We ran r2SCAN on Si-site N at the interface of TiSi2(010) (C54 structure) with silicon (001) (impurity sheet density 1.35×10¹⁴ cm⁻²) (remark: another sort of site lies lower; a nearly equal site gives another shift; an idealized interface; this method failed its lab check) and found that its electron barrier height is 0.53 eV and its p-type SBH is 0.25 eV.

We ran r2SCAN with HSE06 band edges on the ErSi/Si(110) metal-semiconductor junction, with Ge segregated at the interface (remark: this method failed its lab check; 4f levels left out) and found that its electron barrier height is 0.52 eV and its hole barrier height is 0.60 eV.

We ran r2SCAN+rVV10 with HSE06 band edges on the Nb2Se(001)/SiO2(100) (P41212) interface (remark: this method failed a lab check: a barrier's change between two metals on one substrate) and found that its electron barrier height is 2.71 eV and its hole barrier height is 4.84 eV.

When monolayer MoSSe (S side down) on Au(111) is calculated with r2SCAN+rVV10 with HSE06 band edges (remark: this method failed a lab check: a barrier's change between two contacts, against spectra), the electron barrier height is 0.45 eV and the hole barrier height is 1.497 eV.

We ran r2SCAN with HSE06 band edges on the ErZn12/Si(110) metal-semiconductor junction (remark: this method failed its lab check; 4f levels left out) and found that its electron barrier height is 0.61 eV and its hole barrier height is 0.51 eV.

When a Ca(001)/ScN(001) stack is calculated with r2SCAN+rVV10 with HSE06 band edges, the electron barrier height is -0.52 eV.

We ran r2SCAN+rVV10 with HSE06 band edges on the Y5Si3(0001)/GeS(100) interface (remark: this method failed a lab check: a barrier's change between two metals on one substrate) and found that its electron barrier height is 0.96 eV and its hole barrier height is 0.73 eV.

We ran r2SCAN with HSE06 band edges on the Hf2Ga3/CdSe(000-1) metal-semiconductor junction (remark: this method failed its lab check) and found that its electron barrier height is 0.01 eV and its hole barrier height is 1.40 eV.

We ran r2SCAN with HSE06 band edges on the RuO2/AlGaAs2(110) metal-semiconductor junction (remark: this method failed a lab check: a barrier's change between two contacts on one III–V crystal; this method failed a lab check: a barrier's change between two nitrides or other such compounds on Si or Ge) and found that its electron barrier height is 1.27 eV and its hole barrier height is 0.47 eV.

When the Y4C5(010)/SrY2O4(100) interface is calculated with r2SCAN+rVV10 with HSE06 band edges (remark: this method failed a lab check: a barrier's change between two metals on one substrate), the electron barrier height is 1.48 eV and the hole barrier height is 3.82 eV.

We ran r2SCAN with hybrid band edges on a film of a-Zr0.7La0.3O1.85 on InAlAs2 (remark: a learned potential made the glass; this method failed its lab check) and found that its conduction band offset (Zr0.7La0.3O1.85 minus InAlAs2) is 1.54 eV and its valence band offset (barrier for holes from InAlAs2 into Zr0.7La0.3O1.85) is 2.827 eV.

When oxygen on an interstitial interface site of a NiSi(100) film on Si(111) (impurity sheet density 1.3×10¹⁴ cm⁻²) is calculated with HSE06 (remark: another sort of site lies lower; an idealized interface; the same calculation in r2SCAN failed its lab check), the electron barrier height is 0.46 eV and the p-type SBH is 0.69 eV.

When monolayer SnO on Cr(110) is calculated with r2SCAN+rVV10 with HSE06 band edges (remark: this method failed a lab check: a barrier's change between two contacts, against spectra), the electron barrier height is 1.654 eV and the hole barrier height is 2.334 eV.

When the Rh2Sb/Ge(001) metal-semiconductor junction is calculated with r2SCAN with HSE06 band edges (remark: this method failed its lab check), the electron barrier height is 0.59 eV and the hole barrier height is 0.07 eV.

When the Ta2Co/AlN(000-1) metal-semiconductor junction is calculated with r2SCAN with HSE06 band edges (remark: this method failed its lab check), the electron barrier height is 2.53 eV and the hole barrier height is 3.08 eV.

When the Ta2C(01-11)/AgScO2(0001) interface is calculated with r2SCAN+rVV10 with HSE06 band edges (remark: this method failed a lab check: a barrier's change between two metals on one substrate), the electron barrier height is 2.86 eV and the hole barrier height is 0.66 eV.

We ran r2SCAN with hybrid band edges on a film of a-Zr0.8Dy0.2O1.9 on InGaAs2 (remark: a learned potential made the glass; this method failed its lab check; 4f levels left out) and found that its conduction band offset (Zr0.8Dy0.2O1.9 minus InGaAs2) is 2.407 eV and its valence band offset (barrier for holes from InGaAs2 into Zr0.8Dy0.2O1.9) is 2.639 eV.

We ran r2SCAN with HSE06 band edges on the Ni3Ge/6H-SiC(0001) metal-semiconductor junction (remark: this method failed its lab check) and found that its electron barrier height is 1.03 eV and its hole barrier height is 1.88 eV.

We ran r2SCAN with HSE06 band edges on the NbSi2/diamond(001) metal-semiconductor junction (remark: this method failed its lab check) and found that its electron barrier height is 4.42 eV and its hole barrier height is 0.88 eV.

When the ZrB12(110)/Lu2Ti2O7(110) interface is calculated with r2SCAN+rVV10 with HSE06 band edges (remark: this method failed a lab check: a barrier's change between two metals on one substrate), the electron barrier height is 0.43 eV and the hole barrier height is 3.84 eV.

We ran r2SCAN+rVV10 with HSE06 band edges on the HoTl(110)/tetragonal BaTiO3(100) interface (remark: this method failed a lab check: a barrier's change between two metals on one substrate; 4f levels left out) and found that its electron barrier height is 0.03 eV and its hole barrier height is 3.26 eV.

We ran r2SCAN with HSE06 band edges on CuS2 on Ge(110) (remark: this method failed its lab check) and found that its electron barrier height is 0.58 eV and its hole barrier height is 0.07 eV.

When the Au(110)/SrCuAs(10-10) interface is calculated with r2SCAN+rVV10 with HSE06 band edges (remark: this method failed a lab check: a barrier's change between two metals on one substrate), the electron barrier height is 0.70 eV and the hole barrier height is -0.18 eV.

We ran r2SCAN with HSE06 band edges on the Ni3Si/H-terminated diamond(110) metal-semiconductor junction (remark: this method failed its lab check) and found that its electron barrier height is 4.85 eV and its hole barrier height is 0.44 eV.

We ran r2SCAN with HSE06 band edges on the Nb3Sn/c-BN(110) metal-semiconductor junction (remark: this method failed its lab check) and found that its electron barrier height is 2.93 eV and its hole barrier height is 2.85 eV.

When the Ru/InAlP2(110) metal-semiconductor junction is calculated with r2SCAN with HSE06 band edges (remark: this method failed a lab check: a barrier's change between two contacts on one III–V crystal; this method failed a lab check: a barrier's change between two nitrides or other such compounds on Si or Ge), the electron barrier height is 0.92 eV and the hole barrier height is 1.31 eV.

When the Sn(100)/AlSb(110) interface is calculated with r2SCAN+rVV10 with HSE06 band edges (remark: this method failed a lab check: a barrier's change between two metals on one substrate), the electron barrier height is 1.14 eV and the hole barrier height is 0.42 eV.

We ran r2SCAN+rVV10 with HSE06 band edges on the SrHg(110)/InF3(01-12) interface (remark: this method failed a lab check: a barrier's change between two metals on one substrate) and found that its electron barrier height is 0.05 eV and its hole barrier height is 6.39 eV.

We ran r2SCAN with HSE06 band edges on the AuIn2/ZnO(0001) metal-semiconductor junction (remark: this method failed its lab check) and found that its electron barrier height is -0.39 eV and its hole barrier height is 2.89 eV.

When the Cr3Ge/O-terminated diamond(111) metal-semiconductor junction is calculated with r2SCAN with HSE06 band edges (remark: this method failed its lab check), the electron barrier height is 2.71 eV and the hole barrier height is 2.59 eV.

When amorphous Si0.7Zr0.3O2 on GaN is calculated with r2SCAN with hybrid band edges (remark: a learned potential made the glass; this method failed a lab check: barrier for electrons), the conduction band offset (Si0.7Zr0.3O2 minus GaN) is 3.168 eV.

We ran r2SCAN with HSE06 band edges on the Ti4P3/AlN(000-1) metal-semiconductor junction (remark: this method failed its lab check) and found that its electron barrier height is 1.89 eV and its hole barrier height is 3.72 eV.